compound & space group & method & result \\
\hline
MgMnV₅O₁₂ & P1, triclinic & r2SCAN+U & hole effective mass m_h* at 5° to the [11−1] axis 4.6 m0; hole effective mass m_h* at 20° to the [1−11] axis 7.2 m0; hole effective mass m_h* at 7° to the [1−1−1] axis 19 m0 \\
GeI₂ (germanium diiodide) & R-3m, rhombohedral & r2SCAN+rVV10 & hole eff. mass (ab plane) 1.2 m0; hole effective mass along [001] 1.2 m0 \\
RbTiSn2Cl8 & P-1 & r2SCAN+U+rVV10 & hole effective mass m_h* at 12° to the [1−11] axis 1.9 m0; hole effective mass m_h* at 9° to the [11−1] axis 3.4 m0; hole effective mass m_h* at 14° to the [011] axis 27 m0 \\
Na₆UO₆ & R-3, rhombohedral & DFT-r2SCAN & hole eff. mass (ab plane) 6.9 m0; hole effective mass along [001] 4.5 m0 \\
SrZrCl₆ & R-3, rhombohedral & r2SCAN+rVV10 & hole eff. mass (ab plane) 8.4 m0; hole effective mass along [001] 5.7 m0 \\
LaNpN₃ & Pnma, orthorhombic & DFT-r2SCAN & m_h* (∥ a) 1.9 m0; hole effective mass along the b axis 2.1 m0; hole effective mass along [001] 2.3 m0 \\
Fr₂Ga₂SeS₃ & P1, triclinic & r2SCAN+rVV10 & valence-band hole effective mass at an angle of 17° to the reciprocal axis a* 2.0 m0; hole effective mass m_h* at 13° to the [1−1−1] axis 2.3 m0; hole effective mass m_h* at 5° to the [01−1] axis 8.4 m0 \\
GdCuOSe & P4/nmm, tetragonal & DFT-r2SCAN & hole eff. mass (ab plane) 0.63 m0; hole effective mass along [001] 3.1 m0 \\
Cs2LiVI6 & C2/m & r2SCAN+U+rVV10 & effective hole mass along a direction 3° from the a axis 0.85 m0; hole effective mass along the b axis 0.87 m0; m_h at 3° to the (001) plane normal 1.6 m0 \\
KMnBr₂F & P4/mmm, tetragonal & r2SCAN+U+rVV10 & hole eff. mass (ab plane) 6.7 m0; hole effective mass along [001] 2.6 m0 \\
Li₂GaAlS₄ & I-4, tetragonal & DFT-r2SCAN & hole eff. mass (ab plane) 1.4 m0; hole effective mass along [001] 1.0 m0 \\
C₄H₁₆Cl₄N₂O₂Pd & P2₁/c, monoclinic & r2SCAN+rVV10 & hole effective mass along [001] 4.0 m0; hole effective mass along the b axis 5.4 m0 \\
Zn3GaB6PO12 & R3m & DFT-r2SCAN & hole eff. mass (ab plane) 2.5 m0; hole effective mass along [001] 16 m0 \\
KPbHF₆ & P1, triclinic & DFT-r2SCAN & hole effective mass m_h* at 8° to the [110] axis 8.8 m0; hole effective mass m_h* at 7° to the [1−10] axis 23 m0; m_h at 9° to the (001) plane normal 38 m0 \\
Sr₃GeP₄ & Pnma, orthorhombic & r2SCAN+rVV10 & hole effective mass along the b axis 0.16 m0; hole effective mass along [001] 1.0 m0; m_h* (∥ a) 1.8 m0 \\
C₈H₅NO₃ & P2₁/c, monoclinic & r2SCAN+rVV10 & effective hole mass along a direction 14° from the a axis 2.9 m0; m_h at 14° to the (001) plane normal 7.7 m0; hole effective mass along the b axis 14 m0 \\
Cs₂UO₄ (cesium uranate) & I4/mmm, tetragonal & DFT-r2SCAN & hole eff. mass (ab plane) 2.7 m0; hole effective mass along [001] 1.4 m0 \\
ordered Ba₁.₅Sr₀.₅Ge & Ibam, orthorhombic & DFT-r2SCAN & m_h* (∥ a) 0.29 m0; hole effective mass along [001] 0.37 m0; hole effective mass along the b axis 1.2 m0 \\
CaInMo₂O₈ & I-4, tetragonal & r2SCAN+U & hole eff. mass (ab plane) 2.9 m0 \\
CsRb₂SrCl₅ & Immm, orthorhombic & r2SCAN+rVV10 & hole effective mass along the b axis 0.90 m0 \\
LaAg₂PuO₂Se₂ & P4mm, tetragonal & DFT-r2SCAN & hole eff. mass (ab plane) 47 m0 \\
Na₂Sc₂USe₆ & C2/m, monoclinic & r2SCAN+rVV10 & hole effective mass along the b axis 3.2 m0; m_h* (∥ a) 4.1 m0; hole effective mass m_h* normal to the (001) plane 39 m0 \\
CeNpO₂Te & I4mm, tetragonal & DFT-r2SCAN & hole eff. mass (ab plane) 14 m0; hole effective mass along [001] 5.3 m0 \\
Li₈NpO₆ & R-3, rhombohedral & DFT-r2SCAN & hole eff. mass (ab plane) 34 m0; hole effective mass along [001] 48 m0 \\
Rb₄BiPu₃O₁₂ & I4/mmm, tetragonal & DFT-r2SCAN & hole eff. mass (ab plane) 9.8 m0; hole effective mass along [001] 1.8 m0 \\
Cs₂La₂HfSe₆ & C2/m, monoclinic & r2SCAN+rVV10 & hole effective mass along the b axis 0.71 m0; m_h* (∥ a) 1.0 m0; hole effective mass m_h* normal to the (001) plane 17 m0 \\
SrBr₂·H₂O & Pnma, orthorhombic & DFT-r2SCAN & m_h* (∥ a) 1.0 m0; hole effective mass along the b axis 2.4 m0; hole effective mass along [001] 5.2 m0 \\
Na2CoPdO4 & P2/m & r2SCAN+U & m_h* (∥ a) 1.2 m0; hole effective mass along the b axis 2.1 m0; hole effective mass m_h* normal to the (001) plane 24 m0 \\
TlSe-type KInS₂ & I4/mcm, tetragonal & DFT-r2SCAN & hole eff. mass (ab plane) 1.1 m0; hole effective mass along [001] 1.6 m0 \\
BaPdO₃ & R-3m, rhombohedral & DFT-r2SCAN & hole eff. mass (ab plane) 2.3 m0; hole effective mass along [001] 4.6 m0 \\
TlGaAl₂Cl₈ & P-3m1, trigonal & r2SCAN+rVV10 & hole eff. mass (ab plane) 6.1 m0; hole effective mass along [001] 1.4 m0 \\
Na₂PdCl₆ (sodium hexachloropalladate(IV)) & R-3, rhombohedral & r2SCAN+rVV10 & hole eff. mass (ab plane) 7.8 m0; hole effective mass along [001] 4.4 m0 \\